Calculated properties

We ran PET-OMat-S (machine-learned potential) on BiGe<sub>2</sub>SbTe<sub>5</sub> in Cm (remark: doubtful: the cell and its end members may not have kept one structure) and found that its excess enthalpy over a mechanical mixture of Cm Ge<sub>2</sub>Sb<sub>2</sub>Te<sub>5</sub> and Cm Ge<sub>2</sub>Bi<sub>2</sub>Te<sub>5</sub> is 1.035 meV atom⁻¹.